| formula | space group | system | theory | average nearest-neighbour interatomic distance [angstrom] | Hg-site bond length averaged over the 14 nearest neighbours [angstrom] |
|---|---|---|---|---|---|
| Ti4CoHg3 | P4/mmm | on the lattice of Ti4CoZn3 | DFT-r2SCAN | 2.641 | 2.890 |